DFT results

[DFT-r2SCAN] Zr₆N₅ (C2/m): resistivity at 300 K of a square wire 8 nm wide in r2SCAN, with any correction for spin-orbit coupling = 53.8 μΩ cm, Drude lifetime of the electrons at 300 K in r2SCAN, with any correction for spin-orbit coupling = 7.9 fs, phonon-limited resistivity at 77 K by Ziman's formula in r2SCAN, with any correction for spin-orbit coupling = 3.61 μΩ cm, plasma energy in r2SCAN, with any correction for spin-orbit coupling = 3.82 eV, rise of the phonon-limited resistivity with temperature at 300 K = 0.439 % per K, ratio of the highest to the lowest resistivity by direction in r2SCAN, with any correction for spin-orbit coupling = 1.42
[DFT-PBEsol] FeNi₇ (Fm3̄m): mean spin polarisation of a current that phonons alone scatter = 87 %, largest spin polarisation along any direction of a current that phonons alone scatter = 87 %, size of the mean spin polarisation of a current that phonons alone scatter = 87 %, phonon-limited resistivity at 300 K along the best direction = 2.03 μΩ cm
[DFT-r2SCAN] Ac2GeO5 (Pnma): shear modulus = 68 GPa, Young's modulus = 175 GPa
[optB86b-vdW] ilmenite-type NaNbO₃: energy of formation = -2.7 eV/atom; vs experimental value: NaNbO3 (rhombic, Pbcm): formation enthalpy = -1325 kJ/mol (298 K)
[DFT-r2SCAN] YBiO4 (P2/c): energy of formation = -2.2 eV/atom
[r2SCAN+U] FeGeO₃ clinopyroxene (C2/c): largest atomic moment = 3.49 μB, magnetisation = 0.00 T, lead of parallel spins over the best other order = -3 meV per magnetic atom
[anisotropic Eliashberg theory in r2SCAN] Er5As4Se (Immm): superconducting temperature by anisotropic Eliashberg theory in r2SCAN, with any correction for spin-orbit coupling = 0.0 K
[DFT-r2SCAN] ThCu₄Al₈ (I4/mmm): calculated band gap = 0.0 eV